| Compound | Case | Method | Remark | Result |
|---|---|---|---|---|
| amorphous SiO₂ with 4.1 OH nm⁻² after the reaction O-H* + MoOF₄ → O-MoOF₃* + HF | H2 adsorbed, 1.45 nm² supercell, gas pressure 10 Pa | transition-state theory on optB88-vdW//r2SCAN+rVV10 | not checked against measurements; one patch of a glass that a learned potential made; the slab has a lower form | log10 of the fractional coverage of physisorbed or chemisorbed intact molecules in equilibrium with the gas at 250 °C, not counting reactions -6.4 |
| amorphous Si₃N₄ film surface with NH₂ and NH site densities of 4.3 and 4.3 nm⁻², respectively | ethanol adsorbed, 1.16 nm² supercell, gas pressure 10 Pa | transition-state theory on HSE06-D3(BJ)//r2SCAN+rVV10 | not checked against measurements; one patch of a glass that a learned potential made; the slab has a lower form | log10 of the fractional coverage of physisorbed or chemisorbed intact molecules in equilibrium with the gas at 250 °C, not counting reactions -4.6 |
| bare W(110) | MoCl5 adsorbed on a full inhibitor layer of 1,3-dimethylimidazol-2-ylidene (bound by IMe → C5H7N2* + ½ H2; 3.4 per nm²), less one molecule per cell,, 1.48 nm² cell, gas at 10 Pa | transition-state theory on optB88-vdW//r2SCAN+rVV10 | not checked against measurements; with estimated vibrations | log10 of the fractional coverage of physisorbed or chemisorbed intact molecules in equilibrium with the gas at 400 °C, not counting reactions 0.0 |
| bare Ru(0001) surface | (cyclopentadienyl)tris(dimethylamido)hafnium adsorbed on a full inhibitor layer of 1,3-dimethylimidazol-2-ylidene (bound by IMe → C5H7N2* + ½ H2; 3.8 per nm²), 1.57 nm² supercell, gas pressure 10 Pa | transition-state theory on r2SCAN+rVV10 | not checked against measurements; with estimated vibrations | log10 of the fractional coverage of physisorbed or chemisorbed intact molecules in equilibrium with the gas at 250 °C, not counting reactions -9.4 |